DFT results

[r2SCAN+rVV10] RbUBr6 (R-3): magnitude of C_Q(Br) = 83.3 MHz, highest Br NQR frequency = 42.5 MHz
[r²SCAN] NaHSeO4 (P21/c): magnitude of C_Q(H) = 0.193 MHz, highest H NQR frequency = 0.153 MHz, zz component of the Se electric-field-gradient tensor in its principal axis system = 10.7 ×10²¹ V/m², electric field gradient asymmetry η at the selenium nucleus = 0.21
[r²SCAN] ordered Sr2NBr0.5Cl0.5 (R-3m): magnitude of C_Q(Br) = 55.0 MHz, highest Br NQR frequency = 27.5 MHz, zz component of the Cl electric-field-gradient tensor in its principal axis system = 1.55 ×10²¹ V/m², electric field gradient asymmetry η at the chlorine nucleus = 0.00, magnitude of C_Q(Cl) = 3.05 MHz, highest Cl NQR frequency = 1.53 MHz
[r²SCAN] Sr3MgIn (Cmcm): magnitude of C_Q(In) = 43.1 MHz, highest In NQR frequency = 7.16 MHz
[r²SCAN] HfTa8Nb2 (C2/m): magnitude of C_Q(Nb) = 12.7 MHz, highest Nb NQR frequency = 2.11 MHz
[r²SCAN] ordered In0.125Ga0.75Al0.125 (Amm2): magnitude of C_Q(Al) = 1.51 MHz, highest Al NQR frequency = 0.451 MHz
[r²SCAN] Zn(OH)F (Pnma): magnitude of C_Q(O) = 6.44 MHz, highest O NQR frequency = 1.93 MHz, zz component of the H electric-field-gradient tensor in its principal axis system = 4.04 ×10²¹ V/m², electric field gradient asymmetry η at the hydrogen nucleus = 0.01, magnitude of C_Q(H) = 0.279 MHz, highest H NQR frequency = 0.210 MHz
[r²SCAN] ScMgGa2 (P4/mmm): magnitude of C_Q(Mg) = 2.62 MHz, highest Mg NQR frequency = 0.787 MHz, zz component of the Ga electric-field-gradient tensor in its principal axis system = -7.17 ×10²¹ V/m², electric field gradient asymmetry η at the gallium nucleus = 0.88, magnitude of C_Q(Ga) = 29.6 MHz, highest Ga NQR frequency = 16.6 MHz
[r²SCAN] Hf2Fe3Ga4 (Fmmm): magnitude of C_Q(Ga) = 29.8 MHz, highest Ga NQR frequency = 15.8 MHz
[r²SCAN] SrSbTeO6 (P-31c): magnitude of C_Q(Sb) = 52.2 MHz, highest Sb NQR frequency = 15.7 MHz, zz component of the Te electric-field-gradient tensor in its principal axis system = 3.30 ×10²¹ V/m², electric field gradient asymmetry η at the tellurium nucleus = 0.03, zz component of the O electric-field-gradient tensor in its principal axis system = 9.46 ×10²¹ V/m², electric field gradient asymmetry η at the oxygen nucleus = 0.84
[r2SCAN+rVV10] KMnTe2 (I-4m2): magnitude of C_Q(Mn) = 3.04 MHz, highest Mn NQR frequency = 0.911 MHz, zz component of the Te electric-field-gradient tensor in its principal axis system = 4.43 ×10²¹ V/m², electric field gradient asymmetry η at the tellurium nucleus = 0.93
[r2SCAN+rVV10] Ba5Sb2OS (P4/mmm): magnitude of C_Q(O) = 3.43 MHz, highest O NQR frequency = 1.03 MHz, zz component of the S electric-field-gradient tensor in its principal axis system = -5.65 ×10²¹ V/m², electric field gradient asymmetry η at the sulfur nucleus = 0.00, magnitude of C_Q(S) = 9.48 MHz, highest S NQR frequency = 4.74 MHz
[r2SCAN+U] BaDy2CuO5 (Pnma): magnitude of C_Q(Cu) = 72.4 MHz, highest Cu NQR frequency = 36.2 MHz
[r²SCAN] Sc2CuAl8 (P4/mmm): magnitude of C_Q(Cu) = 4.35 MHz, highest Cu NQR frequency = 2.18 MHz
[r²SCAN] Zn(AsF6)F (Imma): magnitude of C_Q(As) = 68.4 MHz, highest As NQR frequency = 34.2 MHz
[r2SCAN+rVV10] C16H19BrN2O (P-1): magnitude of C_Q(Br) = 584 MHz, highest Br NQR frequency = 292 MHz
[r²SCAN] La2Zn15Ga2 (R-3m): magnitude of C_Q(Ga) = 25.9 MHz, highest Ga NQR frequency = 13.0 MHz
[r²SCAN] CuTi2Se4 (C2/m): magnitude of C_Q(Ti) = 10.6 MHz, highest Ti NQR frequency = 2.26 MHz
[r²SCAN] Nb3V2Ru (Cmmm): magnitude of C_Q(Ru) = 64.3 MHz, highest Ru NQR frequency = 19.3 MHz
[r²SCAN] Y3HfZr2N6 (C2/m): magnitude of C_Q(Zr) = 5.22 MHz, highest Zr NQR frequency = 1.56 MHz
[r²SCAN] Li2Sc2TiS6 (C2/m): magnitude of C_Q(Sc) = 3.22 MHz, highest Sc NQR frequency = 0.681 MHz, zz component of the Ti electric-field-gradient tensor in its principal axis system = -1.40 ×10²¹ V/m², electric field gradient asymmetry η at the titanium nucleus = 0.37, magnitude of C_Q(Ti) = 8.38 MHz, highest Ti NQR frequency = 1.77 MHz
[r2SCAN+U] TlPbPuBr6 (P-31c): magnitude of C_Q(Br) = 90.3 MHz, highest Br NQR frequency = 45.5 MHz
[r2SCAN+rVV10] CsHoS2 (R-3m): magnitude of C_Q(S) = 0.466 MHz, highest S NQR frequency = 0.233 MHz
[r²SCAN] Zr2Pt3CuSi4 (P-4m2): magnitude of C_Q(Cu) = 1.08 MHz, highest Cu NQR frequency = 0.539 MHz
[r²SCAN] Sc2Ni2Cu (P4/mbm): magnitude of C_Q(Ni) = 22.2 MHz, highest Ni NQR frequency = 11.2 MHz, zz component of the Cu electric-field-gradient tensor in its principal axis system = 5.19 ×10²¹ V/m², electric field gradient asymmetry η at the copper nucleus = 0.00, magnitude of C_Q(Cu) = 27.6 MHz, highest Cu NQR frequency = 13.8 MHz
[r2SCAN+rVV10] Sr2GaBiP (P21/m): magnitude of C_Q(Bi) = 408 MHz, highest Bi NQR frequency = 66.1 MHz, zz component of the P electric-field-gradient tensor in its principal axis system = 5.25 ×10²¹ V/m², electric field gradient asymmetry η at the phosphorus nucleus = 0.58
[r²SCAN] Zn2InRuO6 (C2/c): magnitude of C_Q(In) = 160 MHz, highest In NQR frequency = 26.5 MHz, zz component of the Ru electric-field-gradient tensor in its principal axis system = -6.16 ×10²¹ V/m², electric field gradient asymmetry η at the ruthenium nucleus = 0.26, magnitude of C_Q(Ru) = 68.5 MHz, highest Ru NQR frequency = 20.3 MHz
[r2SCAN+rVV10] TlSrBr2Cl (Cmcm): magnitude of C_Q(Cl) = 1.86 MHz, highest Cl NQR frequency = 0.932 MHz
[r²SCAN] Sc2Pt2Ga (C2/c): magnitude of C_Q(Ga) = 18.9 MHz, highest Ga NQR frequency = 9.44 MHz
[r²SCAN] Mo2MnGaN (P4/mmm): magnitude of C_Q(Mn) = 54.4 MHz, highest Mn NQR frequency = 16.3 MHz, zz component of the Ga electric-field-gradient tensor in its principal axis system = -3.08 ×10²¹ V/m², electric field gradient asymmetry η at the gallium nucleus = 0.00, magnitude of C_Q(Ga) = 12.7 MHz, highest Ga NQR frequency = 6.36 MHz
[r2SCAN+U+rVV10] K2VI4Br2 (C2/m): magnitude of C_Q(V) = 5.63 MHz, highest V NQR frequency = 1.21 MHz, zz component of the I electric-field-gradient tensor in its principal axis system = 36.0 ×10²¹ V/m², electric field gradient asymmetry η at the iodine nucleus = 0.04, magnitude of C_Q(I) = 599 MHz, highest I NQR frequency = 180 MHz
[r²SCAN] Ca2PtN2 (I4/mmm): magnitude of C_Q(N) = 1.16 MHz, highest N NQR frequency = 0.894 MHz